Computed values

Formula, Space group, Theory, Average QTAIM atomic volume of Cs [Å^3], Average QTAIM atomic volume of Tl [Å^3], Average QTAIM atomic volume of Sr [Å^3], Average QTAIM atomic volume of Br [Å^3]
Cs3Tl3SrBr8, R-3m, r²SCAN+rVV10, 39.6, 33.9, 19.5, 43.3